Formula	Symmetry	Case	Method	Quadrupole coupling eQVzz/h of ⁶⁹Ga [MHz]	Net spin on the atom (in its Voronoi cell) [electrons]
wurtzite gallium nitride	-	indium-beryllium pair (In_Ga–Be_Ga), charge 0, spin 1/2, about C1 symmetry, nucleus: Ga with 4 N at 1.93 to 1.96 Å, 1.94 Å from the atom with the most spin	PBEsol on HSE06 geometries	12.7	-0.001
beta-gallium oxide	#12	lithium-aluminum pair (Li_Ga–Al_Ga), charge 0, spin 1, on the Ga site with 4 O at a mean 1.84 Å and the Ga site with 6 O at a mean 2.00 Å, about C1 symmetry, nucleus: Ga with 4 O at 1.81 to 1.89 Å, 1.89 Å from the atom with the most spin	PBEsol on HSE06 geometries	-20.5	-0.004